DFT results

With HSE06, we obtain for Ca2Mo3O8 [P6_3mc] an enthalpy of formation of -2.33 eV atom⁻¹.

With PBEsol, we obtain for BaN4 [I4/mmm] an enthalpy of formation of -0.34 eV atom⁻¹.

Calculations on MgSi10C10 [P3m1] with HSE06 yield an enthalpy of formation of -0.21 eV atom⁻¹.

Calculations on SnS2 (tin disulfide) [Fd-3m] with r2SCAN+rVV10 yield an enthalpy of formation of -0.52 eV atom⁻¹. Experimentally, SnS2 (P-3m1) has a formation enthalpy of -167.4 kJ/mol (298 K).

With r2SCAN, we obtain for Al2Zr3O6(BO3)2 [R-3] an enthalpy of formation of -3.25 eV atom⁻¹.

Calculations on Mg3SnGe2S6 [P-3m1] with HSE06+D3 yield an enthalpy of formation of -0.96 eV atom⁻¹.

Calculations on Bi2RuTe4 [R-3m] with r2SCAN+rVV10 yield an enthalpy of formation of -0.11 eV atom⁻¹.

With r2SCAN, we obtain for Ag6Zn3Si5Te12 [R3] an enthalpy of formation of -0.17 eV atom⁻¹.

With vdW-DF-cx, we obtain for MgSb2Te2Se2 [R-3m] an enthalpy of formation of -0.47 eV atom⁻¹.

With r2SCAN, we obtain for Ag3SbS4 [Pmn2_1] an enthalpy of formation of -0.18 eV atom⁻¹.

With r2SCAN, we obtain for CrF2 (chromium(II) fluoride) [P2_1/c] an enthalpy of formation of -2.70 eV atom⁻¹. When CrF2 (P21/c) is measured, the formation enthalpy is -757 kJ/mol, or -2.62 eV/atom (298 K).

With r2SCAN+rVV10, we obtain for KAsTeS [Cc] an enthalpy of formation of -0.66 eV atom⁻¹.